DFT results

When a neutral oxygen vacancy (site 4 of 4) in titanium ruthenium oxide TiRu₃O₈ (space group P2/m, #10) (48-site supercell) is calculated with DFT-r2SCAN, the mean radial displacement of the defect's first coordination shell (positive outward) is -0.290 Å and the largest displacement magnitude among host-lattice atoms is 0.542 Å. When a (110) film of TiNb (about 10 Å thick) is calculated with HSE12s, the calculated energy gap is 0.0 eV. When a silver-for-silicon substitution in niobium silicide Nb₃Si₂ (space group P4/mbm, #127) (1/12 substitution) is calculated with WC, the electronic density of states near the Fermi level (within about 0.4 eV) is 0.545 states/eV per atom. When the (010) surface of OsSbTe (space group P2₁/c, #14) (t_film = 9.8 Å) is calculated with DFT (LDA), the work function Φ is 4.8 eV.